Simulation summary

DFT-r2SCAN predicts that the Co_W substitutional defect at the (114) symmetric [1-10]-tilt grain boundary in C11b WSi2 (substituting on the most compressed W site, one solute atom per 0.82 nm²) (remark: not checked against measurements) has a segregation energy from a substitutional site in bulk WSi2 (negative if bound) of -0.08 eV.